Simulation summary

crystal  case  method  remark  ⁶⁷Zn C_Q [MHz]
amorphous InGaZnO4 with a low mass density of 5.53 g cm⁻³  Zn atom (bonded to 4 O at 1.86 to 2.06 Å), defect-free, quenched sample 6  r²SCAN with semicore states  such values missed their lab check; a learned potential made the glass  -24.1